Simulation summary

When Bi2Sb2S3Te3 (space group R-3m) (+4.5% shear strain between [1-100] and [0001]) is calculated with PET-MAD-S 1.6+D3(BJ) (machine-learned potential) (remark: without LO-TO splitting), the maximum zone-center phonon frequency (no LO-TO splitting) is 247 cm^-1.

When Ta2NiPdAl2 (space group C2/m, No. 12) is calculated with EAM (force field) (remark: doubtful: it relaxed to a cell whose proportions differ from the given one's by over 8%; without LO-TO splitting), the maximum zone-center phonon frequency (no LO-TO splitting) is 441 cm^-1.